Computed values

[LDA] rhombohedral Al2CoRu (space group R-3m): density of states within about 0.4 eV of the Fermi energy = 0.684 states/eV per atom
[PBE+D3(BJ)] brucite MgH2O2, sheet, 1 layer: cleavage energy = 0.59 J/m^2
[PBEsol] orthorhombic Ni3Pt3Fe2 (space group Pmm2), Pd incorporated on the Pt sublattice (PdPt) (site 2 of 2), 16.7% Pd: density of states within about 0.4 eV of the Fermi energy = 0.907 states/eV per atom, DOS spin polarization near EF = -50.02 %, total magnetic moment per cell = 18.72 μB, largest on-site spin moment = 3.038 μB
[MACE-MPA-0 (machine-learned potential)] orthorhombic AlGa2AsSb2(010) surface (space group Imm2), 6.4 Å film: surface energy per unit area = 0.47 J/m^2
[HSEsol] edgarbaileyite (Hg6Si2O7), sheet, 2 layers: EA = 3.92 eV
[PBE+D3(BJ)] hexagonal MoW3Se8 (space group P-6m2): unit-cell parameter a = 3.278 angstrom, unit-cell parameter c = 25.53 angstrom
[PBE] cubic PtRbCsCl6(110) surface (space group F-43m), 3.7 Å film: ionization energy = 6.61 eV
[PBEsol] cubic Mn (space group Fm-3m) (remark: doubtful): unit-cell parameter a = 3.461 angstrom, density = 8.804 g/cm^3, average nearest-neighbour interatomic distance = 2.447 angstrom, average bond length from Mn to its 12 closest atoms = 2.447 angstrom [experimental value: Mn (I-43m): density = 7.43 g/cm³]
[PBE] monoclinic GaInS3(010) surface (space group Cm), 7.7 Å film: average nearest-neighbour interatomic distance = 2.301 angstrom, distance between the top and bottom atomic planes of the slab = 7.550 angstrom, minimum nearest-neighbour distance = 2.206 angstrom
[PBEsol] orthorhombic Zr3HfN4 (space group Imm2), neutral missing Zr atom (VZr) (site 1 of 2), 32-atom cell: density of states within about 0.4 eV of the Fermi energy = 0.270 states/eV per atom
[LDA] tetragonal Pd4Se3O (space group I-42m): cell volume per atom = 17.8 Å^3/atom
[SevenNet-l3i5+D3(BJ) (machine-learned potential)] cubic Cd3MgO4 (space group P-43m): cell volume per atom = 15.4 Å^3/atom
[GFN1-xTB (tight binding)] wurtzite GaAs: shear modulus (VRH average) = 28.42 GPa, VRH Young's modulus = 72.53 GPa, elastic stiffness c11 = 95.41 GPa, elastic stiffness c12 = 35.84 GPa, elastic stiffness c13 = 26.25 GPa, elastic stiffness c33 = 118.4 GPa [experimental value: GaAs (F-43m): Young's modulus = 124 GPa; GaAs (phase not stated): shear modulus = 46.6 GPa (isotropic average)]
[HSEsol] tetragonal TiHfPbSrO6 (space group I-4): computed energy gap = 3.81 eV
[PBE+D3(BJ)] InGa3SeS3 (space group P3m1): unit-cell parameter a = 3.702 angstrom, unit-cell parameter c = 15.87 angstrom, density = 4.400 g/cm^3, average nearest-neighbour interatomic distance = 2.425 angstrom, average bond length from Se to its 3 closest atoms = 2.456 angstrom
[vdW-DF] Sn2SSe (space group Pmn21), (100) surface, 6.2 Å film: ionization energy = 5.15 eV